Simulation summary

HSE06 on r2SCAN geometries run on non-crystalline In-Ga oxide of metal composition In:Ga = 3:1, O atom (bonded to 4 In; 2.86 Å from the defect) at an O vacancy (charge 0; the missing O was bonded to 3 In and 1 Ga; nearest metals In at 1.5 Å, In at 2.4 Å, Ga at 2.5 Å, In at 2.6 Å and In at 2.8 Å) (remark: such values missed their lab check; a learned potential made the glass; it may ionize in a larger cell; includes a lasting rearrangement of the glass) finished: quadrupole coupling C_Q of ¹⁷O = 3.16 MHz
r2SCAN on r2SCAN+rVV10 geometries run on clean (111) surface of rhodium, surface Rh atom (bonded to H and 9 Rh; level with the adsorbate-free surface's top heavy atom; one of 2 alike) beside the adsorbed product of the step NMe2* → MeN=CH2* + H* (earlier: NMe2 is adsorbed alone), surface concentration Γ = 1.01 nm⁻² (remark: the product may have lower forms) finished: Bader charge of Rh (ground state) = -0.01 e, Bader charge of Rh (with the core hole, counting its charge) = -0.13 e
r2SCAN+rVV10 run on single Al adatom on Cu(111) with both in-plane lattice constants reduced by 1.5% (remark: this method missed its lab check on metal adatoms) finished: adsorption energy from the free atom (negative if bound) = -3.281 eV
r2SCAN on r2SCAN+rVV10 geometries run on surface-fluorinated (-111)-oriented monoclinic HfO2 (fluorine areal density 18.3 nm⁻²), C atom (bonded to 4 C) of intact adsorbed dicobalt hexacarbonyl tert-butylacetylene, surface concentration Γ = 0.76 nm⁻² (remark: the surface is metastable, as it has a lower form; a bond of the surface opens; less sure, as electrons probably drifted into a level that the hole pulls down) finished: Bader charge of C (with the core hole, counting its charge) = -0.99 e, adsorbate's gain of Bader electrons with the core hole (which overstates the charge transfer) = 0.04
r2SCAN run on TiTaN2 (I41/amd), added Sn atom, an ordered alloy, having taken the site of one N, which it pushed off finished: Bader charge of Sn = -0.78 e, magnetic moment of Sn = 0 μB, relaxation volume = 33.5 Å³, shortest Sn-Ti distance = 2.43 Å, shortest Sn-Ta distance = 2.52 Å, shortest Sn-N distance = 2.57 Å
TASK run on an O vacancy with added N near the interface of amorphous Al2O3 on amorphous InGaZn4O7, 0.2 Å into the amorphous Al2O3 from interface 1 (remark: one site in one model; the glass itself may hold the carrier; the defect moves or rebonds away from this site; includes a wider rearrangement of the stack; the same calculation in HSE06 missed its lab check) finished: transition level above valence band of amorphous InGaZn4O7 (+4/+2) = 0.08 eV
r2SCAN run on non-crystalline Ga-Zn oxide of metal composition Ga:Zn = 1:1, O atom (bonded to 1 Ga and 2 Zn at 1.81 to 1.96 Å), defect-free, melt-quenched sample 5 (remark: such values missed their lab check; a learned potential made the glass) finished: quadrupole coupling C_Q of ¹⁷O = 4.24 MHz, field-gradient asymmetry η = 0.79
DD-PBE0 on HSE06 geometries run on monoclinic zirconium(IV) oxide (P2_1/c, #14), N_O-Cl_O, charge +1, spin 1/2, on the O site with 3 Zr at a mean 2.09 Å and the O site with 3 Zr at a mean 2.09 Å, about C1 symmetry, nucleus: Zr with 5 O at 2.04 to 2.24 Å, 1 N at 2.16 Å and 1 Cl at 2.63 Å, 2.16 Å from the atom with the most spin (remark: this charge is never the stable one; the isotropic part lacks core polarization) finished: axial ⁹¹Zr hyperfine coupling b (A∥ = a + 2b) = -0.75 MHz
HSE06 run on gallium mononitride, In_Ga-Ca_Ga, charge +1, spin 1, about Cs symmetry, nucleus: Ga with 4 N at 1.92 to 1.96 Å, 1.96 Å from the atom with the most spin, mean of 2 alike finished: quadrupole coupling eQVzz/h of ⁶⁹Ga = 21.4 MHz, field-gradient asymmetry η = 0.40, net spin on the atom (in its Voronoi cell) = -0.008 electrons, net s spin on the atom (in its PAW sphere) = -0.006 electrons, net p spin on the atom (in its PAW sphere) = -0.011 electrons, net d spin on the atom (in its PAW sphere) = 0.008 electrons
harmonic transition-state theory on RPBE//rev-vdW-DF2 run on the reaction CH2CH* + O* → CH2C* + OH* on Ir(100) finished: log10 of the forward rate constant in s⁻¹ (200 °C, per site at unit coverages) = 5.4, log10 of the forward rate constant in s⁻¹ (300 °C, per site at unit coverages) = 6.8, log10 of the forward rate constant in s⁻¹ (400 °C, per site at unit coverages) = 7.7, log10 of the backward rate constant in s⁻¹ (300 °C, per site at unit coverages) = 4.4
BEEF-vdW on rev-vdW-DF2 geometries run on clean β-Ga2O3 (010) surface, ordered monolayer of the sulfonic acid C10H5F17O3S (R-SO3H → RSO3* + H*, R = 1H,1H,2H,2H-perfluorodecyl, H* on a surface anion), molecules packed at 2.91 per nm², 2 to a cell (remark: this kind of calculation missed its lab check; such changes were mostly too negative) finished: change in work function on coating (the step in the vacuum level, with no band bending) = 0.75 eV
r2SCAN run on ZnTe (F-43m), in tension along [100], other stresses relaxed finished: volume change (at 1% tensile strain) = 0.3 %, volume change (at 2.5% tensile strain) = 0.7 %, volume change (at 5% tensile strain) = 1.6 %, volume change (at 7.5% tensile strain) = 2.5 %, volume change (at 10% tensile strain) = 3.4 %, volume change (at 12.5% tensile strain) = 4.5 %
PBEsol run on α-Al2O3(0001) (hydroxylated, bridging OH: 15.3 nm⁻²), band of the Si-O stretch of O bonded to two Al and Si (mixed with the bend of OH bonded to two Al; skeletal bend at Si bonded to three C and O; one mode per cell) at the reacting site before the step O-SiMe3* + Al2Me6 → O-Al2Me5* + SiMe4 (earlier: SiMe3(NMe2) binds at O-H and loses NMe2 as HNMe2), cell covering 1.4 square nanometres (remark: such values missed their lab check in r2SCAN+rVV10) finished: harmonic wavenumber = 903 cm-1
r2SCAN run on O vacancy defect near the interface of an amorphous Al2O3 film with a β-Ga2O3(-201) substrate, 3.3 Å from interface 1 on the β-Ga2O3 side, 3-fold Ga-coordinated site (remark: one site in one model; shallow levels aren't counted) finished: stable charge with the Fermi level at the VBM of β-Ga2O3 = 2 e, stable charge with the Fermi level at the CBM of β-Ga2O3 = 0.00 e
r2SCAN + T-matrix and Boltzmann transport run on aluminium nitride, Pt_i center, 1 × 10²⁰ neutral defects per cubic centimeter (remark: this method missed its lab check) finished: mean phonon-defect scattering rate (2 THz) = 37 ns⁻¹, mean phonon-defect scattering rate (3 THz) = 150 ns⁻¹, mean phonon-defect scattering rate (4 THz) = 210 ns⁻¹, mean phonon-defect scattering rate (6 THz) = 160 ns⁻¹, mean phonon-defect scattering rate (8 THz) = 170 ns⁻¹, mean phonon-defect scattering rate (12 THz) = 210 ns⁻¹
r2SCAN+rVV10 run on Ge4Se3S (P-1, #2), Mo_i center, alloy with ordered site occupancies (remark: this charge state isn't settled) finished: distance from the Mo atom to its nearest neighbour, S (charge +2) = 2.39 Å, distance from the Mo atom to its nearest neighbour, Ge (charge 0) = 2.38 Å
ωB97X-D3(BJ) run on gas-phase ligand exchange Cu(P(CH3)3)(acac) + Zn(C2H5)2 → Cu(P(CH3)3)(C2H5) + Zn(C2H5)(acac), acac: acetylacetonate finished: reaction entropy at 298 K and 1 bar = 3.7 J/(mol K), zero-point contribution to the reaction enthalpy = -0.1 kJ/mol
HSE06 on r2SCAN geometries run on amorphous InGaZnO_x (In/Ga/Zn molar ratio 3/1/2), O atom (bonded to 1 In and 2 Ga; 2.67 Å from the defect) at an O vacancy holding two H (charge 0; as two H on metals; the missing O was bonded to 1 In and 2 Zn; nearest metals Zn at 2.0 Å, In at 2.0 Å, Zn at 2.3 Å, In at 3.2 Å and Ga at 3.5 Å) (remark: such values missed their lab check; a learned potential made the glass) finished: quadrupole coupling C_Q of ¹⁷O = 5.36 MHz
r2SCAN + harmonic transition-state theory run on a Ge dangling bond (backed by three Ge) near the interface of SiO2 on Ge(001), 1.1 Å into the Ge from interface 2, total charge +1, reaction: Ge-H → bare Ge + H in a nearby bond (remark: one path at one site in one model; the products have a lower arrangement; a carrier stays in the bands, so the reacting atoms have another charge; only H's modes are counted; no tunnelling; not checked against measurements) finished: kinetic isotope effect on the reverse rate, hydrogen over deuterium (at 125 °C) = 1.7, kinetic isotope effect on the reverse rate, hydrogen over deuterium (at 400 °C) = 1.5
r2SCAN with HSE06 band edges run on MgZn7Se8 (F-43m), Sb on Mg's site, an ordered alloy, in the growth that favours it most, with chemical potentials relative to the elements of 0 eV for Sb and -2.46 eV for Mg (remark: an unsure finite-size correction; not checked against measurements) finished: formation energy with Fermi level at valence band top (charge +3) = -0.24 eV
LAK on r2SCAN geometries run on amorphous InGaZnO_x (In/Ga/Zn molar ratio 3/1/1), In atom (bonded to 5 O; 3.85 Å from the defect) at an O vacancy holding one H (charge -1; as H on metal; the missing O was bonded to 2 In, 1 Ga and 1 Zn; nearest metals Zn at 2.0 Å, Ga at 2.1 Å, In at 2.3 Å, In at 2.5 Å and In at 3.2 Å) (remark: such values missed their lab check, which had only other elements; a learned potential made the glass; it may ionize in a larger cell; metals trap two of the electrons, and in HSE06 such forms are almost never as stable as charge +1) finished: quadrupole coupling C_Q of ¹¹⁵In = -307 MHz
ωB97M-V/SMD//B3LYP-D4 run on aqueous Cd-S scission with HCl as the etching species (Cd(OH)(H2O)2-SH cluster for CdS), route starting with metal binding of the new group, in 1 M pre-associated etchant with 3 extra explicit solvent waters (remark: this method missed its lab check; the change with temperature is unreliable; the metal has fewer neighbors than in many solids, so may react far more easily than its film; the metal may hold too few waters; ωB97M-V's barriers on metals are below measured ones) finished: Gibbs energy barrier at 80 °C (largest rise from the reactants or any minimum reached first) = 58.4 kJ/mol, log10 of the Eyring rate per bond in s⁻¹ (80 °C, 1 mol/L of preassociated etchant) = 4.2
PBEsol on r2SCAN geometries run on Ta2AlC (P6_3/mmc, #194), Sb diffusing by the vacancy mechanism, on the Al sublattice, in a pair with one Al vacancy (remark: the same calculation in r2SCAN missed its lab check; diffusion in real samples may be far faster) finished: activation energy of diffusion with equilibrium vacancies (against bulk Al) = 3.30 eV
HSE06 + transition-state theory with r2SCAN prefactors run on an interstitial N2 molecule in amorphous In-Ga-Zn oxide (In:Ga:Zn = 2:2:1), mean over sites beside voids (remark: a learned potential made the glass; not checked against measurements; a lower hop is often missed; one hop doesn't show how mobile it is) finished: log10 of the lowest-barrier hop's rate per second (charge 0, N2 moves to another place, at 100 °C) = -4.3, log10 of the lowest-barrier hop's rate per second (charge 0, N2 moves to another place, at 250 °C) = 0.5, log10 of the lowest-barrier hop's rate per second (charge 0, N2 moves to another place, at 400 °C) = 3.2
r2SCAN+rVV10 run on hydroxylated α-cristobalite SiO2(101) (single silanols, 4.9 OH/nm²), band of the bend of OH bonded to Si (the higher in wavenumber of 2 such; one mode per cell) at the reacting site before the step O-Ru(C5H5)* + H2O + H2O → O-Ru(OH)* + CpH + H2O (earlier: RuCp2 binds at O-H and loses Cp as CpH), cell covering 1.6 square nanometres (remark: not checked against measurements) finished: infrared intensity (per cell, field normal to the surface) = 44 km/mol
B3LYP-D4/C-PCM run on second intermediate species formed as H3PO4 splits the scandium–oxygen bond of ScCl2(H2O)-OSc(OH)2(H2O) (a cluster mimicking Sc2O3) in aqueous solution, 3 further explicit waters, etchant at 1 mol/L, a path on which the metal first binds the new group; at this point: with the bond whole and a new group other than water on the metal finished: Sc-O distance (bond to the leaving group) = 2.363 Å
rev-vdW-DF2 run on Si(111), with one OH on each top Si atom, ordered monolayer of the silanetriol C10H7F17O3Si (O-H* + R-Si(OH)3 → O-Si(OH)2R* + H2O, R = 1H,1H,2H,2H-perfluorodecyl), molecules packed at 3.13 per nm², 2 to a cell (remark: not checked against measurements; the silanes aren't cross-linked) finished: reaction energy per molecule (from the uncoated surface and the gas, negative if favourable) = -1.67 eV, reaction energy per area (from the uncoated surface and the gas, negative if favourable) = -5.2 eV/nm²
PBEsol on HSE06 geometries run on SiO2/strained-Si0.75Ge0.25(110) (in-plane lattice constant of Si), Si dangling bond (backed by two O and one Si) with added F (charge 0; 1.7 Å into the amorphous SiO2 from the interface; nearest its centre are F at 0.8 Å, Si at 0.8 Å and O at 2.0 Å) in a stack (remark: atoms' shifts narrowly missed their lab check; one small model of the interface) finished: initial-state Si 2p binding-energy shift caused by the defect (one atom 0.8 Å from the defect's centre) = 0.58 eV, initial-state O 1s binding-energy shift caused by the defect (mean over 2 atoms 2.0 Å from the defect's centre) = 0.12 eV, initial-state Si 2p binding-energy shift caused by the defect (one atom 2.6 Å from the defect's centre) = 0.10 eV, initial-state O 1s binding-energy shift caused by the defect (one atom 3.2 Å from the defect's centre, the lower in value of 2 sorts there) = -0.14 eV, initial-state O 1s binding-energy shift caused by the defect (one atom 3.2 Å from the defect's centre, the higher in value of 2 sorts there) = -0.04 eV, initial-state Si 2p binding-energy shift caused by the defect (mean over 2 atoms 3.5 Å from the defect's centre, the lower in value of 2 sorts there) = 0.02 eV
LAK on r2SCAN geometries run on amorphous InGaZnO4, O atom (bonded to 1 In, 1 Ga and 1 Zn; to 1 In, 1 Ga and 2 Zn without the defect; 2.33 Å from the defect) at an O vacancy with one H 2.3 Å away (charge -1; as H on metal; the missing O was bonded to 3 In and 1 Ga; the metals nearest to the vacant site are In at 1.9 Å, In at 1.9 Å, Ga at 2.1 Å, In at 2.6 Å and Ga at 3.6 Å) (remark: such values missed their lab check; a learned potential made the glass; it may ionize in a larger cell; metals trap two of the electrons, and in HSE06 such forms are almost never as stable as charge +1) finished: quadrupole coupling C_Q of ¹⁷O = 4.07 MHz
TASK run on interstitial O near the interface of amorphous HfO2 on amorphous InGaZn4O7, 0.3 Å into the amorphous HfO2 from interface 2, bonded to 1 O at charge +2, bonded to 1 Hf + 1 In + 1 Zn at charge -2 (remark: one site in one model; a metastable level in HSE06; the glass itself may hold the carrier; includes a wider rearrangement of the stack; not converged with the cell's size; the same calculation in HSE06 missed its lab check) finished: transition level above valence band of amorphous InGaZn4O7 (-1/-2) = 0.82 eV
r2SCAN ΔSCF run on alpha-calcium difluoride, Na_Ca-La_Ca, charge 0, atom: Na with 8 F at 2.35 to 2.51 Å, part of the defect (remark: such values missed their lab check, which had only other elements) finished: core-level Na 1s binding-energy shift (relative to Na on Ca's site at charge -1) = 0.55 eV, initial-state part of the Na 1s shift (relative to Na on Ca's site at charge -1) = 0.56 eV, final-state (screening) part of the Na 1s shift (relative to Na on Ca's site at charge -1) = -0.01 eV
TASK run on oxygen-vacancy–sulfur complex near the interface of an amorphous HfO2 film on amorphous In2O3, within non-crystalline In2O3, 6.5 Å from interface no. 1 (remark: one site in one model; shallow levels aren't counted) finished: stable charge with the Fermi level at the VBM of amorphous In2O3 = 2 e, stable charge with the Fermi level at the CBM of amorphous In2O3 = 0.00 e